Simulation summary

Formula & Symmetry & Functional & Result \\
\hline
orthorhombic Gd2GaHf3N3 (011) & No. 63 & r2SCAN meta-GGA & work function 3.34 eV \\
triclinic KHC2O & No. 1 & r²SCAN+rVV10 & magnetization M 0.00 Bohr magnetons per atom \\
orthorhombic HfTaCo5Ni & No. 71 & r2SCAN meta-GGA & shear modulus 85 GPa; elastic modulus 226 GPa \\
triclinic Zn8FeGa3O9N3 (010) & No. 1 & RPBE & RPBE molecular adsorption energy of H2O -0.54 eV \\
tetragonal Rb2LaPd5As2 & No. 139 & r2SCAN meta-GGA & V/N 23.8 Å³ per atom \\
trigonal Ba3Ga3Ge2NbO14 & No. 150 & DFT (PBEsol) & ρ_calc 5.38 g cm⁻³; energy above the convex hull of competing phases -8 meV atom⁻¹ \\
Tl2Sr11Zn23O36 & P1 & G0W0 with the Bethe-Salpeter equation (from r²SCAN) & computed optical bandgap at the G0W0/BSE level 2.45 eV; computed binding energy of the exciton associated with the optical gap 0.30 eV \\
monoclinic Mg16ReAs7N24 & No. 6 & r²SCANh & V/N 12.0 Å³ per atom \\
KNa7 & Fm-3m & r2SCAN meta-GGA & heat of formation 0.03 eV/atom \\
hexagonal IrB & No. 187 & r2SCAN meta-GGA & ρ_calc 15.67 g cm⁻³; energy above the convex hull of competing phases 46 meV atom⁻¹; E_coh 6.87 eV/atom; Fermi-level density of states 0.41 per eV per atom \\
tetragonal ZnBeS2 & No. 122 & r²SCAN, without spin-orbit coupling, over all directions & average electron effective mass 0.41 m_0 \\
cubic Mg4Rh7As6 & No. 229 & r2SCAN meta-GGA & shear modulus 70 GPa; elastic modulus 182 GPa \\